First-principles data

rhombohedral Al3 Ga1 Zn3 [R-3, no. 148] by r2SCAN => bulk modulus 86 GPa